## WS3 (P4/ncc), sheet, 3 layers
r²SCAN+D3(BJ) results
mean distance to the nearest neighbour: 2.190 Å
height between the outermost atoms: 16.96 Å
mean spacing of the layers: 5.733 Å